## monoclinic CdZnW2O8 (space group P2), F_O (site 2 of 4), 12.5% F
PBE results
total magnetization of the cell: 0.995 μ_B
max. atomic spin moment ms: 0.555 μ_B

## trigonal In2AlPAs2 (space group P3m1), neutral Vac_As (next to 1 Al and 3 In), 24-atom cell
AM05 results
remark: doubtful: the moment doesn't fit the electron count, so bands are partly filled on this k-mesh
total magnetization of the cell: 0.553 μ_B
max. atomic spin moment ms: 0.055 μ_B

## rhombohedral MnS (space group R-3m), neutral Vac_Mn, 28-atom cell, Mn-rich
LDA results
remark: doubtful: it includes the strain energy of another functional's geometry
energy of formation: 1.05 eV

## trigonal Si2CGe (space group P3m1), neutral Ge_Si (4-fold site), 36-atom cell
PBEsol results
electronic DOS in a window of about ±0.4 eV centered on the Fermi energy: 0.233 states/eV per atom